r2SCAN run on SrIrZn2 (space group R-3m), (11-20) surface, 4.3 Å film finished: computed energy band gap = 0.00 eV
r2SCAN run on monoclinic Pd2NiTe6 (space group C2/m, No. 12) finished: computed energy band gap = 0.00 eV
PBEsol run on tetragonal Sc2CoIn (space group P4/mmm, No. 123), (110) surface plane, 6.7 Å film finished: computed energy band gap = 0.00 eV
HSE06 run on Mg3Y3CuZn2 (space group P-62m), (10-10) surface, 12.8 Å film finished: computed energy band gap = 0.00 eV
HSEsol run on CaBe2Ge2-type SrPd2Sb2, (100) surface plane, 11.6 Å film finished: computed energy band gap = 0.00 eV [experimental value: bulk SrPd2Sb2 (CaBe2Ge2 type, P4/nmm): band gap 0 eV (a metal, no gap)]
HSE06 run on monoclinic La3Co2Ga3 (space group C2/m, No. 12), (010) surface plane, 10.9 Å film finished: computed energy band gap = 0.00 eV
HSE06 run on hexagonal Mg6In2Ga (space group P-62m, No. 189), (10-10) surface plane, 6.9 Å film finished: computed energy band gap = 0.00 eV
LDA run on orthorhombic Sn2Pb3STe4 (space group Imm2, No. 44) finished: computed energy band gap = 0.21 eV
HISS run on cubic FrK2As (space group Fm-3m, No. 225), (110) surface plane, 11.7 Å film finished: computed energy band gap = 0.56 eV
rev-vdW-DF2 run on La2WMoC3 (space group Cm), (010) surface, 3.4 Å film finished: computed energy band gap = 0.00 eV
HSE06 run on monoclinic Ca3Ir2B (space group C2/c, No. 15), (110) surface plane, 12.2 Å film finished: computed energy band gap = 0.00 eV
HSE06 run on BeTl2GeTe4 (space group I-42m), (001) surface, 13.1 Å film finished: computed energy band gap = 0.80 eV
HSEsol run on Ag2GeSTe2 (space group Cmc21) finished: computed energy band gap = 0.65 eV
HSE06 run on tetragonal MgYSc4 (space group P4/mmm, No. 123), (110) surface plane, 9.4 Å film finished: computed energy band gap = 0.00 eV
rMS-RPBEl run on HfCuSiAs (space group P4/nmm), (100) surface, 3.6 Å film finished: computed energy band gap = 0.00 eV
HSE06 run on monoclinic Cu2ZnIn2Se2S3 (space group Cm, No. 8) finished: computed energy band gap = 0.83 eV
HISS run on monoclinic La6CO5 (space group C2/m, No. 12), (010) surface plane, 10.9 Å film finished: computed energy band gap = 0.00 eV
HSE06 run on tetragonal Hf2TaAu (space group P4/mmm, No. 123), (110) surface plane, 4.7 Å film finished: computed energy band gap = 0.00 eV
r2SCAN run on tetragonal NaAg2Cl3 (space group I4/mmm, No. 139), (100) surface plane, 3.9 Å film finished: computed energy band gap = 2.78 eV
HSE06 run on orthorhombic ordered Mg0.5Zn0.5Se (space group Pna2_1, No. 33), (010) surface plane, 8.2 Å film finished: computed energy band gap = 3.48 eV
HSE12 run on rhombohedral MgSc2Hf (space group R-3m, No. 166), (10-10) surface plane, 4.6 Å film finished: computed energy band gap = 0.00 eV
HSE03 run on rhombohedral RbAgF2 (space group R-3m, No. 166), (10-10) surface plane, 5.9 Å film finished: computed energy band gap = 2.76 eV
r²SCAN+rVV10 run on CoPt3 (space group I4/mmm) finished: computed energy band gap = 0.00 eV
HSE06 run on cubic RhPdNiAl (space group F-43m, No. 216), (110) surface plane, 8.4 Å film finished: computed energy band gap = 0.00 eV